Calculated properties

- In-Ga-O in the amorphous phase (In:Ga at. ratio 3:1), 18 Ga atoms, quenched, defect-free, sample ID 7: r²SCAN (remark: not checked against measurements; a learned potential made the glass) σ of the initial-state Ga 1s CLS over atoms 0.25 eV, lowest initial-state Ga 1s core-level shift (CLS) with respect to the mean binding energy -0.41 eV, highest Ga 1s binding energy shift from the atoms' average in the initial-state approximation 0.46 eV
- Ga-Zn-O in the amorphous phase (Ga:Zn at. ratio 1:5), 12 Ga atoms, quenched, defect-free, sample ID 4: r²SCAN (remark: not checked against measurements; a learned potential made the glass) σ of the initial-state Ga 1s CLS over atoms 0.15 eV, lowest initial-state Ga 1s core-level shift (CLS) with respect to the mean binding energy -0.27 eV, highest Ga 1s binding energy shift from the atoms' average in the initial-state approximation 0.23 eV